First-principles data

Within DFT-r2SCAN, monoclinic LuSeO₃F (P2₁/m, monoclinic) is found to have a cell volume per atom of 16.0 Å³ per atom. cubic Mn₃Co (Fm3̄m, cubic) was studied in r2SCAN+rVV10 (remark: doubtful: it includes the strain energy of another functional's geometry), where its formation energy per atom equals 0.04 eV per atom. Within r2SCAN+D3(BJ)-ATM, monoclinic Rh₅Cu(0 1 0) (C2/m, monoclinic) (3.8 Å thin film) is found to have a γ_surf of 2.69 J/m². Within DFT-r2SCAN, the point defect Hᵢ⁰ in tetragonal Ni₈Ge (I4/mmm, tetragonal) (in the germanium-rich limit, using a cell of 27 atoms) is found to have a formation enthalpy of 0.06 eV. Measurements on undoped GaAs (cubic, F-43m) find a band gap of 1.4 eV (298 K). The point defect Ir(Ga) in gallium arsenide (GaAs) (substitution level 1/16) was studied in WC (remark: doubtful: the moment doesn't fit the electron count, so bands are partly filled on this k-mesh), where its calculated widest DOS gap near the Fermi level E_F equals 0.211 eV and its calculated energy gap between occupied and unoccupied states equals 0.000 eV. trigonal Ni₃Cu₂Ga(112̄0) (P3̄m1, trigonal) (7.9 Å thin film) was studied in HSE12s, where its density of states N(E) averaged over approximately E_F ± 0.2 eV equals 0.249 states/eV per atom. Within MEAM (force field), Ti3Ni13 (P-6m2) is found to have an elastic constant C44 of 74.21 GPa and a ν_H of 0.295. hexagonal TaRh₃(0001) (P6₃/mmc, hexagonal) (11.0 Å thin film) was studied in DFT-HSE06 (remark: doubtful: it includes the strain energy of another functional's geometry), where its γ_surf equals 2.64 J/m². A neutral Ni vacancy in UNi4Zn (F-43m) (24-atom cell, from the pure elements) was studied in PET-OMat-S (machine-learned potential), where its formation enthalpy equals 1.55 eV. Within mBEEF, Mg2PdSn2 (I41/amd) is found to have a density of states N(E) averaged over approximately E_F ± 0.2 eV of 0.225 states/eV per atom. Within AK13, NaBa3RuO6 (R-3c) (remark: not the ground state) is found to have a highest spin moment of any atom of 2.091 μB. The point defect Sb(Te) (site 3 of 4) in trigonal Nb₂MoSe₂Te₄ (P3m1, trigonal) (substitution level 1/16) was studied in r2SCAN+rVV10 (remark: doubtful: the cells may differ in a second way, such as a distortion that only some of them made, so their differences needn't come from the stated change), where its density of states N(E) averaged over approximately E_F ± 0.4 eV equals 0.575 states/eV per atom. The point defect Si(C) (site 8 of 8) in rhombohedral Ta₅Ti₃C₈ (R3m, rhombohedral) (12.5% Si doping) was studied in DFT (LDA), where its density of states N(E) averaged over approximately E_F ± 0.4 eV equals 0.372 states/eV per atom. tetragonal YCo₂Ge₂ (I4/mmm, tetragonal) was studied in r2SCAN+rVV10, where its formation energy per atom equals -0.58 eV per atom. Within r2SCAN+rVV10, a two-dimensional (2D) nanosheet of orthorhombic chromium(III) oxychloride (CrOCl) (Pmmn, orthorhombic) (1-layer) is found to have a ⟨d_NN⟩ of 2.092 angstrom, a thickness t measured between outermost atomic centres of 5.074 angstrom, a unit-cell edge length a of 3.180 angstrom and a b lattice parameter of 3.858 angstrom. Within DFT-HSE06, the point defect V(O)⁰ in rhombohedral La₂NiTiO₆ (R3̄, rhombohedral) (30-atom simulation cell) (remark: not the ground state) is found to have a calculated widest DOS gap near the Fermi level E_F of 1.464 eV, a calculated energy gap between occupied and unoccupied states of 1.227 eV, a total spin moment m_s of the cell of 6 μB and a highest spin moment of any atom of 1.732 μB.